DFT (r2SCAN) gives an O atom (bonded to 1 Ga and 2 Zn; 3.62 Å from the defect) at interstitial H (charge -1; as H on metal; nearest metals Zn at 1.6 Å, In at 2.5 Å, Zn at 2.7 Å, Zn at 3.0 Å and In at 3.1 Å) in low-density amorphous InGaZnO4 (4.75 g/cm³) (remark: such values missed their lab check; a learned potential made the glass; usually not the lowest form at this charge; includes a lasting rearrangement of the glass) an electric quadrupole coupling constant C_Q of the O-17 nucleus of 3.95 MHz and an EFG tensor asymmetry of 0.73.